When BaB2F8 (P-3m1, trigonal) is calculated with r²SCAN+rVV10, the energy of formation is -3.5 eV/atom.
We ran DFT (PBEsol) on Ru3Al2Si (Cmmm, orthorhombic) and found that its energy of formation is -0.7 eV/atom.
When Ag3CuAl4Te8 (P-4, tetragonal) is calculated with DFT (PBEsol), the energy of formation is -0.3 eV/atom.
We ran DFT (PBEsol) on TiNi3Ge2 (P63/mmc) and found that its energy of formation is -0.5 eV/atom.
When ScTiMn4 (P4/mmm, tetragonal) is calculated with PET-OMat-S (machine-learned potential), the energy of formation is -0.1 eV/atom.
We ran DFT (PBEsol) on Ta4Ir5P5 (I-4, tetragonal) and found that its energy of formation is -0.5 eV/atom.
We ran DFT (r2SCAN) on TlBr2I (P63/mmc) and found that its energy of formation is -0.7 eV/atom.
When Bi2SSe2 (R3m, rhombohedral) is calculated with DFT-LDA, the energy of formation is -0.4 eV/atom.